DFT results

SrAl2Y (Fm-3m) / HSE / lowest optical-branch frequency at the BZ center (negative for an imaginary mode) 139.1 cm⁻¹
TaRh2Al (P4/mmm) / LDA / C13 182.3 GPa / C33 373.3 GPa / C44 139.6 GPa / Hill-averaged Poisson ratio 0.292 / vL (polycrystal) 5.762 km s⁻¹ / polycrystalline transverse sound velocity 3.125 km s⁻¹
BaMg3La2 (P4/mmm), -3% [110] uniaxial strain / PET-OMAD-S (machine-learned potential) / lowest optical-branch frequency at the BZ center (negative for an imaginary mode) 52.81 cm⁻¹
Al4NPAs2 (P-42m), (001) in-plane biaxial strain of +2% / PET-MAD-S 1.6 (machine-learned potential) / energy relative to the unstrained structure 6.638 meV per atom / mean in-plane stress σ∥ (positive = tensile) 2.806 GPa
NaAg5Po2F2 (I4/mmm) / LDA (remark: doubtful: the cell and its end members may not have kept one structure) / mixing energy relative to Na3PoF and Ag3PoF in the Pm-3m structure -36.93 meV per atom
In7NAs6 (R3m) / GGA-PBEsol / lowest optical-branch frequency at the BZ center (negative for an imaginary mode) 23.78 cm⁻¹
Gd3ScO (Pm-3m), at 3 GPa / SevenNet-0 (machine-learned potential) (remark: not the ground state; without LO-TO splitting) / top zone-centre optical mode 173 cm⁻¹
Zr2IrNi3 (R-3m) / HSE / formation enthalpy -0.51 eV per atom